DFT results

1. TaHf3Mg5La7O24 (space group P1), (01-1) facet: DFT-r2SCAN surface energy 1.34 J/m2
2. In5Cu3As2Se6 (space group I-43m): r2SCAN+rVV10 energy of formation -0.49 eV/atom